Simulation summary

With PBE, we obtain for bixbyite aluminum oxide a crystallographic density D_x of 3.744 g/cm³, a mean nearest-neighbour (NN) spacing of 1.876 Å, a lattice parameter a of 8.977 Å and an average nearest-neighbor distance at the 6-coordinate Al site of 1.935 Å. Measurements on Al2O3 (phase not stated) find a density of 3.98 g/cm³ (single crystal, whisker).

Calculations on KGaSe2 (#122) with PET-OMat-S (machine-learned potential) yield an average volume per atom of 30.4 Å³/atom.

Calculations on Pt2SSe3 (#8) with PBE yield an electronic DOS in a window of about ±0.2 eV centered on the Fermi energy of 0.188 states/eV per atom.

Calculations on Sr2ZrVS6 (P-3m1) with r2SCAN yield a largest local spin magnetic moment μ_spin of 0.993 μ_B.